Calculations on substitutional Ta on Ti sites at the (011) twin boundary in C54 TiSi2 (solute coverage 0.88 nm⁻², axes a < b < c) with RPBE (remark: not checked against measurements; the solute's site lies off the boundary plane) yield a ΔE_seg, most stable site, referenced to the like site in bulk TiSi2 (negative for binding) of 0.06 eV.